Calculated properties

- gaseous Mo(C6H6)(CO)3⁻, doublet, anion of: (benzene)tricarbonylmolybdenum: ωB97X-D3(BJ) minimum Hirshfeld spin population of an individual coordinated CO 0.01, maximum Hirshfeld spin population on a single CO ligand 0.03
- ZrO₂ in the polar orthorhombic (Pca2₁) phase with anion-site N (3.12%) and compensating vacancies on 1.56% of the O sites, (001) film at -2% biaxial strain, Zr32O61N2 cell, single domain, axis 1 the long one and 3 along the polarization as counted from fluorite: DFT (r2SCAN) (remark: not checked against measurements) elastic stiffness constant C44 84 GPa, elastic stiffness constant C55 90 GPa, elastic stiffness constant C66 130 GPa
- HfO₂ (amorphous), reaction Hf-O + CH3OH → Hf-OCH3 + H-O of one molecule with one Hf-O bond, at one 2.17 Å bond picked as typical, with the attacked Hf bonded to 7 O, and the leaving O to 4 Hf at angles of 101°, 106° and 130° to the bond, in the product: r2SCAN+rVV10 (remark: a learned potential made the glass; other bonds change too; the attacked bond doesn't fully break) d(Hf–O) between the attacked and leaving atoms 2.17 Å, d(Hf–O) between the attacked atom and the O from the molecule 2.06 Å, distance between the attacking molecule's oxygen and the transferring hydrogen 2.93 Å, O(leaving)–H(transferred) distance 1.03 Å
- α-quartz SiO₂ (P3₂21, trigonal), silicon vacancy defect paired with a fluorine-on-oxygen substitution, charge -2, spin 1/2, about C1 symmetry, nucleus: O with 1 Si at 1.58 Å, 2.29 Å from the atom with the most spin: r2SCAN on HSE06 geometries (remark: HSE06, which gave the structure, may spread the hole too far; in a test radical the isotropic part was over 25% off the all-electron value) ¹⁷O isotropic hyperfine coupling constant -133 MHz, ¹⁷O dipolar hyperfine coupling T (A∥ = a_iso + 2T) -51.7 MHz
- amorphous MoO₃ with 4.1 OH/nm² (model of the native oxide on Mo), reaction SiMe2(NMe2)2 → SiMe2(NMe2)* + NMe2* (SiMe2(NMe2)2 = bis(dimethylamino)dimethylsilane), 1.46 nm² cell, gas at 10 Pa: transition-state theory on HSE06-D3(BJ)//r2SCAN+rVV10 (remark: r2SCAN+rVV10 missed its lab check on sticking probabilities; a structure isn't fully relaxed; an electron probably moves on adsorption; one patch of a glass that a learned potential made; the adsorbed molecule is an ion; the product can fall back, so it assumes a further step that takes 1 s; with estimated vibrations) log10 of the net turnover frequency in s⁻¹ at 150 °C, neglecting competing reactions -7.7, log10 of the net turnover frequency in s⁻¹ at 250 °C, neglecting competing reactions -6.6, log10 of the net turnover frequency in s⁻¹ at 350 °C, neglecting competing reactions -5.8, log10 of the net turnover frequency in s⁻¹ at 450 °C, neglecting competing reactions -5.4
- elementary step SiClI₂* + * → SiClI* + I* on NbSi₂(10-12) with Si termination: harmonic transition-state theory on r2SCAN+rVV10//rev-vdW-DF2 (remark: the same calculation in rev-vdW-DF2 missed its lab check on barriers) decadic logarithm of the forward rate coefficient in s⁻¹ at 200 °C 11.8, decadic logarithm of the forward rate coefficient in s⁻¹ at 300 °C 12.0, decadic logarithm of the forward rate coefficient in s⁻¹ at 400 °C 12.0, lg(k_rev/s⁻¹) at 300 °C, site-normalised, unit coverages 6.2
- HfO₂/SiO₂ dielectric stack on the (001) surface of Si₀.₇₅Ge₀.₂₅ constrained in plane to the Si lattice constant, Ge atom (bonded to 3 Si at 2.36 to 2.40 Å and 1 Ge at 2.42 Å; 5.9 Å into the Si0.75Ge0.25 from the Si0.75Ge0.25/SiO2 interface at the channel's upper face) in a stack: HSE06 ΔSCF (remark: atoms' shifts narrowly missed their lab check; one small model of the interface; the alloy is an ordered stand-in) Ge 2p chemical shift from the average binding energy in the bulk-like region of the Si₀.₇₅Ge₀.₂₅ 0.01 eV
- rutile TiO2 with 1 Si for Ti in 8 formula units, (101) film clamped to the lattice of SnO2, space group P1, the ideal rutile cell's axes: DFT-PBEsol (remark: not checked against measurements; the cell is polar, so this may be a frozen ferroelectric's response; undoped rutile TiO2 comes out much too soft; includes local shifts around the defects) ionic polarization calculated from formal charges 4.3 μC/cm²
- aqueous cleavage of the Hf-N bond of Hf(NH2)3-NHHf(NH2)3 (a cluster model of a nitrogen-rich nitride of Hf) by H3PO4, 3 further explicit waters, etchant at 1 mol/L, a path on which the metal first binds the new group: ωB97M-V/C-PCM//B3LYP-D4 (remark: this method missed its lab check; another path, with a much lower barrier, may be taken instead; the metal has fewer neighbors than in many solids, so may react far more easily than its film; the metal may hold too few waters; ωB97M-V's barriers on metals are below measured ones; forms with a further bridge, which can be much lower, were left out) Gibbs free energy of activation ΔG‡ at 25 °C for the greatest climb from the reactants or any previously reached minimum 70.6 kJ mol⁻¹, per-bond log10 TST rate (rate in s⁻¹) for 1 M etchant at T = 25 °C 0.4
- free-standing Hf₀.₅Zr₀.₅O₂ slab (parent phase: tetragonal P42/nmc, orientation: (101), cation layers: 5), indexed on a 3.6 × 3.6 × 5.2 Å cell, Hf and Zr in alternate planes, with 4 × (O replaced by NH) on each face per 45 Å² cell: one-shot HSE06 on r2SCAN+rVV10 orbitals and geometries (remark: not checked against measurements; sensitive to the arrangement of H; the k-mesh can miss a band edge) IP (surface with the higher vacuum level) 5.47 eV, ionization potential (IP) at the face with the lower vacuum level 5.40 eV, EA (higher-vacuum-level surface) 0.85 eV, lower-vacuum-level-side electron affinity 0.79 eV, computed band gap (counting any surface states) 4.61 eV
- gas-phase reaction Al(C2H5)2F → Al(C2H5)2 + F: RPBE//PBE0-D3(BJ) (remark: not checked against measurements) ΔH_298K of reaction 632.0 kJ mol⁻¹
- wurtzite Al0.67Sc0.33N with Y on 16.7% of the cation sites, (0001) film at +1% biaxial strain, one quasi-random Al24Sc16Y8N48 cell: r2SCAN+rVV10 mean Al charge state from Bader partitioning, positive for electron loss 2.48 e, mean Sc charge state from Bader partitioning, positive for electron loss 1.88 e, mean Y charge state from Bader partitioning, positive for electron loss 1.97 e, mean N charge state from Bader partitioning, positive for electron loss -2.20 e
- gas-phase reaction BCl2(NHMe) → BHCl2 + HN=CH2: CCSD(T)//PBE0-D3(BJ) (remark: not checked against measurements) one-step activation enthalpy at 298 K 276.7 kJ mol⁻¹
- InBr₃(CO)⁺ → CO⁺ + InBr₃ (gas phase): ωB97M-V//ωB97X-D3(BJ) (remark: not checked against measurements) fragmentation energy at 0 K 4.64 eV
- a-Ga₂O₃, O atom (bonded to 3 Ga; 2.43 Å from the defect) at an O vacancy (charge +2; the missing O was bonded to 4 Ga; nearest metals Ga at 1.9 Å, Ga at 2.1 Å, Ga at 2.4 Å, Ga at 2.6 Å and Ga at 3.1 Å): LAK on r2SCAN geometries (remark: such values missed their lab check; a learned potential made the glass) oxygen-17 quadrupolar coupling C_Q 5.99 MHz
- gaseous CHCCHCHCCH, 10 Pa in 100 Pa of N2: unimolecular rate theory on r2SCAN-D4//PBE0-D3(BJ) (remark: the same calculation in ωB97M-V missed its lab check on main-group rates; faster routes may be missing) upper bound on the total one-step unimolecular decomposition rate constant, as log10(k/s⁻¹), at 100 °C -37.1, upper bound on the total one-step unimolecular decomposition rate constant, as log10(k/s⁻¹), at 200 °C -25.5, upper bound on the total one-step unimolecular decomposition rate constant, as log10(k/s⁻¹), at 300 °C -17.9, upper bound on the total one-step unimolecular decomposition rate constant, as log10(k/s⁻¹), at 400 °C -12.6, temperature where the upper bound to the summed rate of one-step unimolecular decomposition pathways equals 0.01 s⁻¹ 755 °C
- low-density a-InGaZnO₄ model with ρ = 5.53 g·cm⁻³, O atom (neighbours Zn at 1.95 Å (which has 4 O), Zn at 1.96 Å (5 O), In at 2.21 Å (6 O), In at 2.28 Å (6 O)), defect-free, quenched sample 8: DFT (r2SCAN) (remark: not checked against measurements; a learned potential made the glass) O 1s binding energy shift in the initial-state approximation, relative to the O mean in the pristine film -0.59 eV
- polar o-phase (Pca21) ZrO₂ (001) film with 3 layers of metal ions and vacuum on both sides, polar axis c, bare, faces named by its polarization as cut: r2SCAN+rVV10 (remark: not checked against measurements; the film left that phase as it relaxed, and what it became depends on the search) separation of cation layers 1 and 2 (layer 1 at the face with positive polarization charge) 2.733 Å, separation of cation layers 2 and 3 (layer 1 at the face with positive polarization charge) 2.730 Å
- gas-phase dissociative electron attachment e⁻ + Me2CO → CH3CO⁻ + CH3, parent molecule: acetone: CCSD(T)//ωB97X-D3(BJ) (remark: not checked against measurements) thermodynamic threshold energy at 0 K 3.13 eV
- amorphous In-Zn oxide (In:Zn = 1:5), H atom (neighbours In at 1.76 Å (which has 4 O); nearest O at 2.70 and 2.84 Å; H at 1.82 Å) at an O vacancy holding two H (charge +2; as one H on metal and a hydroxyl; the missing O was bonded to 3 In; nearest metals In at 2.1 Å, In at 2.2 Å, In at 2.9 Å, Zn at 3.5 Å and In at 3.6 Å): LAK on r2SCAN geometries (remark: such values missed their lab check, which had only other elements; a learned potential made the glass) C_Q(²H) 0.054 MHz, quadrupolar asymmetry parameter η_Q 0.24
- RhAl (Pm-3m, cubic), cobalt-on-rhodium substitution: RPBE (remark: it's magnetic in only some functionals) μ_Co of the defect atom (local, > 0 if aligned with the cell moment) 0.00 μ_B
- ZrVP (Pnma), r2SCAN structure, axes b < a < c: r2SCAN + Boltzmann transport with a constant mean free path (remark: not checked against measurements) relative resistivity change in a transverse magnetic field (orbital effect, averaged over three axes, B times mean free path of 100 T nm) 3.5 %, relative resistivity change in a transverse magnetic field (orbital effect, averaged over three axes, B times mean free path of 1000 T nm) 99 %, longitudinal Lorentz-force magnetoresistance Δρ/ρ_0 (three-axis mean, B × mean free path = 100 T nm) 1.4 %, longitudinal Lorentz-force magnetoresistance Δρ/ρ_0 (three-axis mean, B × mean free path = 1000 T nm) 29 %
- pair of neutral Pd and Os atoms in vacuum, lowest electronic state found: scalar-relativistic r2SCAN energy spacing of the two most stable electronic configurations identified at an interatomic distance of 0.9 Å 0.48 eV, energy spacing of the two most stable electronic configurations identified at an interatomic distance of 1 Å 0.14 eV, energy spacing of the two most stable electronic configurations identified at an interatomic distance of 1.1 Å 0.21 eV, energy spacing of the two most stable electronic configurations identified at an interatomic distance of 1.2 Å 0.07 eV, energy spacing of the two most stable electronic configurations identified at an interatomic distance of 1.3 Å 0.14 eV, energy spacing of the two most stable electronic configurations identified at an interatomic distance of 1.4 Å 0.02 eV
- H/4H-SiC(0001) (1 ML, atop Si), O atom (in H3O4Ru; bonded to H and Ru, and to Si of the surface; O-Ru 2.14 Å, O-surface Si 1.76 Å; one of 2 alike) of reacted RuO4 (split into ORu (on C and Si) and 3 × OH (with H from the slab, on Si)), coverage 1.02 per nm²: PBEsol ΔSCF on r2SCAN+rVV10 geometries (remark: its lab check passed, but had no case like this; other products may be lower) E_B(O 1s) (adsorbate-free surface E_vac = 0, calibrated to one experimental line) 537.04 eV
- antifluorite Rh₂P: RPBE//rev-vdW-DF2 (remark: not checked against measurements) formation free energy at 200 °C with harmonic phonons, referenced to solid Rh and black phosphorus -0.746 eV/atom, formation free energy at 300 °C with harmonic phonons, referenced to solid Rh and black phosphorus -0.744 eV/atom, formation free energy at 400 °C with harmonic phonons, referenced to solid Rh and black phosphorus -0.742 eV/atom
- boron-doped HfO₂ in the polar Pca2_1 phase, B on 6.25% of cation sites with compensating V_O on 1.56% of O sites, stress-free, one quasi-random Hf30B2O63 cell, uniform polarization reversal with oxygen crossing the cation planes, through Pbcm: DFT (r2SCAN) (remark: not checked against measurements) ferroelectric switching barrier 228.3 meV per formula unit, energy difference between the reversed and initial states at fixed dopant positions 20.7 meV per formula unit, P_s = ΔP/2 along the c axis 73.6 μC/cm²
- amorphous multicomponent oxide with In, Ga and Zn cations in a mole ratio of 1:2:1, Ga atom (bonded to 4 O at 1.82 to 1.85 Å), defect-free, quenched sample 3: DFT (r2SCAN) (remark: such values missed their lab check; a learned potential made the glass) ⁷¹Ga QCC (C_Q) -12.1 MHz, quadrupolar asymmetry parameter η_Q 0.72
- fragmentation of adsorbed Mo(C₆H₆) into one Mo adatom and adsorbed C₆H₆ on Mo(110) already carrying 10.7 O adatoms per square nanometer, 1.12 nm² cell: optB88-vdW//rev-vdW-DF2 (remark: the same calculation in rev-vdW-DF2 missed its lab check on clean surfaces' barriers; the layer has a lower arrangement that the search missed; the clean surface was searched harder than the layer; only an estimate, as no saddle converged; it binds differently on the clean surface) coverage-induced shift of the transition-state energy from its clean-surface value, both relative to the gas phase 2.19 eV
- amorphous In-Ga-Zn oxide (In:Ga:Zn = 2:1:2), In atom (bonded to 6 O at 2.10 to 2.35 Å), defect-free, quenched sample 4: r2SCAN with semicore states (remark: such values missed their lab check, which had only other elements; a learned potential made the glass) C_Q(¹¹⁵In) 182 MHz
- a-Al₂O₃ (7.2 OH/nm²), WCl5 adsorbed on a full inhibitor layer of aniline (bound by aniline + OH* → C6H6N* + H2O; 4.5 per nm²), 1.11 nm² cell, gas at 10 Pa: transition-state theory on rev-vdW-DF2//r2SCAN+rVV10 (remark: not checked against measurements; one patch of a glass that a learned potential made; the slab has a lower form; with estimated vibrations) log10(equilibrium coverage) of the molecularly adsorbed species at 400 °C, as a fraction of sites and with reactions neglected -10.6
- TiO₂ (rutile phase, 8-f.u. supercell, 4 Ti replaced with Si), one quasi-random cell, stress-free, space group Cm, the ideal rutile cell's axes a ≤ b: PBEsol on r2SCAN+rVV10 geometries (remark: this method missed its lab check) aa component of the electronic dielectric tensor 5.30, high-frequency dielectric constant along b 5.30, ε_∞ along c 6.19
- Ir(111), with a quarter layer of O in fcc hollows (2×2), after adsorbing 7.9 Cl per nm², removal of one surface atom as IrCl3(g), 1.02 nm² cell: RPBE//r2SCAN+rVV10 (remark: not checked against measurements; an upper bound) lowest removal energy found among the sites, with any ligands supplied by the surface 0.69 eV